Calculated properties

r²SCAN predicts that Tl2CdP2O7 in C2/c has an electrons per atom (filled shells, P 3p) of 1.1, a band centre from the valence band top (filled shells, P 3p) of -5.36 eV, an electrons per atom (filled shells, O 2p) of 5.0 and a band centre from the valence band top (filled shells, O 2p) of -2.89 eV. r2SCAN+rVV10 predicts that C8H14N2O2 in P-1 has an electrons per atom (filled shells, C 2p) of 2.9, a band centre from the valence band top (filled shells, C 2p) of -4.63 eV, an electrons per atom (filled shells, H 1s) of 0.7, a band centre from the valence band top (filled shells, H 1s) of -4.81 eV, an electrons per atom (filled shells, O 2p) of 4.6 and a band centre from the valence band top (filled shells, O 2p) of -2.66 eV. r²SCAN gives NdPrO2Cl2 in P4mm an electrons per atom (filled shells, Cl 3p) of 5.5 and a band centre from the valence band top (filled shells, Cl 3p) of -1.97 eV. r²SCAN predicts that LaSO5H in P2_1/c has an electrons per atom (filled shells, S 3p) of 1.2, a band centre from the valence band top (filled shells, S 3p) of -6.02 eV, an electrons per atom (filled shells, O 2p) of 4.8 and a band centre from the valence band top (filled shells, O 2p) of -2.49 eV. r²SCAN gives Sc2CBi in R-3m an electrons per atom (filled shells, Sc 3d) of 1.8, an electrons per atom (filled shells, C 2p) of 3.5, a band centre from the Fermi level (filled shells, C 2p) of -2.41 eV, an electrons per atom (filled shells, Bi 6s) of 1.8, a band centre from the Fermi level (filled shells, Bi 6s) of -11.44 eV and an electrons per atom (filled shells, Bi 6p) of 3.6. r²SCAN gives Cu2GdLaO2Se2 in P4mm an electrons per atom (filled shells, Gd 4f) of 7.1, a band centre from the valence band top (filled shells, Gd 4f) of -4.82 eV, an electrons per atom (filled shells, Cu 3d) of 9.8, a band centre from the valence band top (filled shells, Cu 3d) of -2.11 eV, an electrons per atom (filled shells, O 2p) of 4.7 and a band centre from the valence band top (filled shells, O 2p) of -3.86 eV. r²SCAN gives SnRuY in P4/nmm an electrons per atom (filled shells, Sn 5p) of 2.9 and a band centre from the Fermi level (filled shells, Sn 5p) of -2.80 eV. r²SCAN predicts that InGd3N in Pm-3m has an electrons per atom (filled shells, Gd 5d) of 1.9, a band centre from the Fermi level (filled shells, Gd 5d) of -2.24 eV, an electrons per atom (filled shells, Gd 4f) of 7.0, a band centre from the Fermi level (filled shells, Gd 4f) of -5.56 eV, an electrons per atom (filled shells, In 5s) of 1.1 and a band centre from the Fermi level (filled shells, In 5s) of -5.75 eV. r²SCAN gives Sn2Ti5N3 in R-3m an electrons per atom (filled shells, Ti 3d) of 2.7, a band centre from the Fermi level (filled shells, Ti 3d) of -2.90 eV, an electrons per atom (filled shells, Sn 5s) of 1.4, a band centre from the Fermi level (filled shells, Sn 5s) of -8.14 eV, an electrons per atom (filled shells, Sn 5p) of 2.9 and a band centre from the Fermi level (filled shells, Sn 5p) of -4.10 eV. r²SCAN predicts that BiLaBa2O6 in P2_1/c has an electrons per atom (filled shells, Bi 6s) of 1.0, a band centre from the valence band top (filled shells, Bi 6s) of -7.77 eV, an electrons per atom (filled shells, Bi 6p) of 1.1, a band centre from the valence band top (filled shells, Bi 6p) of -3.20 eV, an electrons per atom (filled shells, O 2p) of 5.0 and a band centre from the valence band top (filled shells, O 2p) of -1.17 eV. r2SCAN+U gives CoYB5O10 in P2_1/c an electrons per atom (filled shells, O 2p) of 4.9 and a band centre from the valence band top (filled shells, O 2p) of -3.63 eV. r2SCAN+U+rVV10 gives Tl2InVBr6 in P-1 an electrons per atom (filled shells, V 3d) of 3.5, a band centre from the valence band top (filled shells, V 3d) of -2.19 eV, an electrons per atom (filled shells, Br 4p) of 5.4 and a band centre from the valence band top (filled shells, Br 4p) of -2.54 eV. r²SCAN gives RhNi3Ti3 in P6_3/m an electrons per atom (filled shells, Ti 3d) of 2.9, a band centre from the Fermi level (filled shells, Ti 3d) of -2.42 eV, an electrons per atom (filled shells, Ni 3d) of 8.8, a band centre from the Fermi level (filled shells, Ni 3d) of -2.56 eV, an electrons per atom (filled shells, Rh 4d) of 8.3 and a band centre from the Fermi level (filled shells, Rh 4d) of -3.31 eV. r²SCAN gives Zn2PdTi3 in Pmmm an electrons per atom (filled shells, Ti 3d) of 3.1, a band centre from the Fermi level (filled shells, Ti 3d) of -1.52 eV, an electrons per atom (filled shells, Pd 4d) of 9.2, a band centre from the Fermi level (filled shells, Pd 4d) of -3.80 eV, an electrons per atom (filled shells, Zn 3d) of 9.9 and a band centre from the Fermi level (filled shells, Zn 3d) of -7.24 eV. r²SCAN gives NaCl-type LuSe an electrons per atom (filled shells, Lu 5d) of 2.3, an electrons per atom (filled shells, Lu 4f) of 14, a band centre from the Fermi level (filled shells, Lu 4f) of -6.52 eV, an electrons per atom (filled shells, Se 4p) of 4.5 and a band centre from the Fermi level (filled shells, Se 4p) of -5.81 eV. r2SCAN+rVV10 gives Sn2AlZnAs4 in I-42m an electrons per atom (filled shells, Zn 3d) of 10, a band centre from the Fermi level (filled shells, Zn 3d) of -8.29 eV, an electrons per atom (filled shells, Al 3p) of 1.8, an electrons per atom (filled shells, Sn 5s) of 1.4, a band centre from the Fermi level (filled shells, Sn 5s) of -8.56 eV and an electrons per atom (filled shells, Sn 5p) of 2.2. r²SCAN gives LiMgVO4 in Cmcm an electrons per atom (filled shells, V 3d) of 2.9, a band centre from the valence band top (filled shells, V 3d) of -3.11 eV, an electrons per atom (filled shells, O 2p) of 5.0 and a band centre from the valence band top (filled shells, O 2p) of -2.07 eV. r2SCAN+rVV10 predicts that C13H14CdCl2N2 in P2/c has an electrons per atom (filled shells, C 2p) of 2.8, a band centre from the valence band top (filled shells, C 2p) of -5.07 eV, an electrons per atom (filled shells, Cl 3p) of 5.7 and a band centre from the valence band top (filled shells, Cl 3p) of -2.26 eV. r²SCAN predicts that GaZnIrNi in F-43m has an electrons per atom (filled shells, Ga 4s) of 1.2, a band centre from the Fermi level (filled shells, Ga 4s) of -8.10 eV, an electrons per atom (filled shells, Ga 4p) of 2.6 and a band centre from the Fermi level (filled shells, Ga 4p) of -4.78 eV. r²SCAN predicts that GaV4AsN2 in P-6m2 has an electrons per atom (filled shells, As 4s) of 1.6, a band centre from the Fermi level (filled shells, As 4s) of -12.16 eV, an electrons per atom (filled shells, As 4p) of 3.5, a band centre from the Fermi level (filled shells, As 4p) of -4.36 eV, an electrons per atom (filled shells, N 2p) of 4.1 and a band centre from the Fermi level (filled shells, N 2p) of -6.33 eV. r²SCAN gives Ga3IrNi4Y2 in P-4m2 an electrons per atom (filled shells, Y 4d) of 2.1, a band centre from the Fermi level (filled shells, Y 4d) of -2.72 eV, an electrons per atom (filled shells, Ni 3d) of 8.8, a band centre from the Fermi level (filled shells, Ni 3d) of -2.07 eV, an electrons per atom (filled shells, Ir 5d) of 8.1 and a band centre from the Fermi level (filled shells, Ir 5d) of -3.11 eV. r2SCAN+rVV10 predicts that C14H12N2NiO4 in P2_1/c has an electrons per atom (filled shells, C 2p) of 2.7, a band centre from the valence band top (filled shells, C 2p) of -5.58 eV, an electrons per atom (filled shells, O 2p) of 4.5 and a band centre from the valence band top (filled shells, O 2p) of -5.43 eV. r2SCAN+U predicts that Co2ZnSbO6 in P1 has an electrons per atom (filled shells, Zn 3d) of 9.9, a band centre from the valence band top (filled shells, Zn 3d) of -4.81 eV, an electrons per atom (filled shells, Co 3d) of 7.1, a band centre from the valence band top (filled shells, Co 3d) of -3.03 eV, an electrons per atom (filled shells, Sb 5s) of 0.7 and a band centre from the valence band top (filled shells, Sb 5s) of -8.60 eV. r2SCAN+rVV10 gives AuNiBa2As2 in P-6m2 an electrons per atom (filled shells, As 4s) of 1.8, a band centre from the Fermi level (filled shells, As 4s) of -10.65 eV, an electrons per atom (filled shells, As 4p) of 4.4 and a band centre from the Fermi level (filled shells, As 4p) of -2.52 eV.